Calculated properties

Calculations on gaseous Co(CO)2(NO)(thf) (name: dicarbonyl(nitrosyl)(tetrahydrofuran)cobalt) with G0W0@ωB97X-D3(BJ)//ωB97X-D3(BJ) (remark: not checked against measurements; spin-contaminated) yield an ionisation energy of occupied level 37, counted from the highest, degenerate levels grouped of 33.8 eV and an ionisation energy of occupied level 38, counted from the highest, degenerate levels grouped of 34.8 eV.

Calculations on gaseous Cu(OH)(dmap) (name: (1-dimethylamino-2-propoxo)(hydroxo)copper) with G0W0@ωB97X-D3(BJ)//ωB97X-D3(BJ) (remark: not checked against measurements) yield an ionisation energy of occupied level 37, counted from the highest, degenerate levels grouped of 16.5 eV, an ionisation energy of occupied level 38, counted from the highest, degenerate levels grouped of 17.1 eV, an ionisation energy of occupied level 39, counted from the highest, degenerate levels grouped of 17.3 eV, an ionisation energy of occupied level 40, counted from the highest, degenerate levels grouped of 17.4 eV, an ionisation energy of occupied level 41, counted from the highest, degenerate levels grouped of 19.0 eV and an ionisation energy of occupied level 42, counted from the highest, degenerate levels grouped of 20.7 eV.

Calculations on gaseous Fe(acac)3 (name: tris(acetylacetonato)iron) with G0W0@ωB97X-D3(BJ)//ωB97X-D3(BJ) (remark: not checked against measurements) yield an ionisation energy of occupied level 37, counted from the highest, degenerate levels grouped of 17.0 eV, an ionisation energy of occupied level 38, counted from the highest, degenerate levels grouped of 17.4 eV, an ionisation energy of occupied level 39, counted from the highest, degenerate levels grouped of 18.1 eV, an ionisation energy of occupied level 40, counted from the highest, degenerate levels grouped of 19.0 eV, an ionisation energy of occupied level 41, counted from the highest, degenerate levels grouped of 19.0 eV and an ionisation energy of occupied level 42, counted from the highest, degenerate levels grouped of 22.4 eV.

With G0W0@ωB97X-D3(BJ)//ωB97X-D3(BJ), we obtain for gaseous MoCl4(thf)2 (name: tetrachlorobis(tetrahydrofuran)molybdenum) (remark: not checked against measurements) an ionisation energy of occupied level 37, counted from the highest, degenerate levels grouped of 24.6 eV, an ionisation energy of occupied level 38, counted from the highest, degenerate levels grouped of 24.7 eV, an ionisation energy of occupied level 39, counted from the highest, degenerate levels grouped of 25.9 eV and an ionisation energy of occupied level 40, counted from the highest, degenerate levels grouped of 33.1 eV.